First-principles data

When As_Al in 2H-AgAlO2 (1/8 substitution) is calculated with r2SCAN+rVV10, the substitution energy E_sub is 7.6 eV.
When Ga_Si (site 3 of 5) in Si5C (No. 10) (1/20 substitution) is calculated with r2SCAN+SOC, the substitution energy E_sub is 0.5 eV.
When Lu_U in UAu2Al2 (No. 67) (1/6 substitution) is calculated with PET-OMat-S (machine-learned potential) (remark: not the ground state; doubtful), the substitution energy E_sub is -1.5 eV.
When Mg_Ti (11-fold site) in Ti2Sn (No. 194) (1/24 substitution) is calculated with PBEsol, the substitution energy E_sub is 1.0 eV.
We ran LDA on Bi_Te (site 2 of 4) in Ge7SSe2Te4 (No. 8) (1/12 substitution) (remark: doubtful: it includes the strain energy of another functional's geometry) and found that its substitution energy E_sub is 1.4 eV.
We ran PET-OMat-S (machine-learned potential) on Co_Fe in Fe3Ga (No. 223) (1/24 substitution) and found that its substitution energy E_sub is -0.1 eV.
When Nb_Ta in TaSiC2 (No. 115) (1/8 substitution) is calculated with LAK (remark: doubtful: it includes the strain energy of another functional's geometry), the substitution energy E_sub is 0.4 eV.
We ran r2SCAN on Ti_Hf (site 1 of 2) in Hf2InTe4 (No. 10) (1/8 substitution) and found that its substitution energy E_sub is 0.4 eV.
When vanadium at the Hf position in Ba2HfTe4 (No. 11) (1/4 substitution) is calculated with TM (remark: doubtful: it includes the strain energy of another functional's geometry), the substitution energy E_sub is 1.6 eV.
We ran WC on Bi substituting for Ti in Ti3AuH3 (Pm-3n) (1 in 12) (remark: doubtful: it includes the strain energy of another functional's geometry) and found that its substitution energy E_sub is 2.7 eV.
We ran r2SCAN-L on Au_Cu in Ti2CuAl3 (No. 156) (1/4 substitution) and found that its substitution energy E_sub is -0.6 eV.
We ran r2SCAN on Si_Ga in LaGa (No. 15) (1/14 substitution) and found that its substitution energy E_sub is -0.3 eV.